DFT results

Within r2SCAN, NiWP8 [P-31c] is found to have an incompressibility of 153 GPa.
CdPdZr4 [P4/mmm] was studied in PBEsol, where its incompressibility equals 114 GPa.